Simulation summary

According to MACE-MPA-0 (machine-learned potential), an Al-on-Zn substitution in MgCd2Zn2O5 (I-4m2) (1 in 10) has a substitution energy of -3.68 eV.
At the PBEsol level, Pt substituting for Co in IrRhCoCu (P3m1) (1 in 9) shows a substitution energy of 0.15 eV.
According to LDA, a S-on-N substitution (site 3 of 4) in Hf2CN (Pmm2) (1 in 8) (remark: doubtful: it includes the strain energy of another functional's geometry) has a substitution energy of 2.80 eV.
According to MACE-MPA-0 (machine-learned potential), O substituting for C in Ta2GaC MAX phase (P63/mmc) (1 in 8) has a substitution energy of -1.07 eV.
According to r2SCAN, a Ge-on-C substitution (site 3 of 3) in Ta6C3N (R3) (1 in 12) has a substitution energy of 4.47 eV.
At the PBEsol level, Zr substituting for Fe in rhombohedral BiFeO3 (R3c) (1 in 8) shows a substitution energy of -5.12 eV.
According to HSE06, a B-on-C substitution (next to 2 Hf, 3 Ta and 1 V) in HfTa4VC4 (P2/m) (1 in 16) has a substitution energy of 0.57 eV.
According to r2SCAN+SOC, a Pb-on-In substitution in TaNbIn (I4mm) (1 in 9) (remark: doubtful: it includes the strain energy of another functional's geometry) has a substitution energy of 0.39 eV.
According to r2SCAN, an Al-on-Si substitution in Ta2MoSi2 (P4/mbm) (1 in 12) has a substitution energy of 0.78 eV.
According to MACE-MPA-0 (machine-learned potential), a Sb-on-Se substitution in W3VS7Se (P3m1) (1 in 4) (remark: doubtful: it includes the strain energy of another functional's geometry) has a substitution energy of 1.33 eV.
According to PET-OMat-S (machine-learned potential), Zn substituting for Si (5-fold site) in ZrNi2Si3 (C2/m) (1 in 24) has a substitution energy of 1.90 eV.
At the PBEsol level, S substituting for O in KTaO3 (Pm-3m) (1 in 24) shows a substitution energy of 4.61 eV.